First-principles data

1. scandium sesquiselenide (space group R-3c): HSE06 theoretical Eg 2.01 eV; vs measured: Sc2Se3 (Fddd): band gap = 2.13 eV
2. In2Sn2IBr5 (space group Cm): HSE06 theoretical Eg 2.40 eV